Simulation summary

compound  symmetry  system  method  remark  solution energy (without zero-point energy) [eV]  solution energy (with zero-point energy) [eV]
Mo3Si  Pm-3n  N trapped at a vacancy of Si, N next to 4 Mo, one Mo atom moved from its own site to a site of Si, including the vacancy's formation, N taken from N2 gas, removed Si referred to the pure element  r2SCAN  not checked against measurements  3.95  3.97